First-principles data

When TaSiC2 (P3m1) is calculated with GGA-PBE, the volume per atom is 12.4 Å3/atom.
When ordered GaSb0.75As0.25 (P3m1, no. 156) is calculated with GGA-PBEsol, the N(E) within ~0.2 eV of E_F is 0.043 states/eV per atom.
We ran PET-OMat-S (machine-learned potential) on CaTi2S4 (Imma, no. 74) and found that its E_f is -1.40 eV/atom.
We ran PET-OMAD-S (machine-learned potential) on Al5In3P2As2Sb4 (Cm, no. 8) (+1.6% (010) biaxial strain) and found that its strain energy is 4.456 meV per atom and its half-trace of the in-plane stress tensor (compression negative) is 1.658 GPa.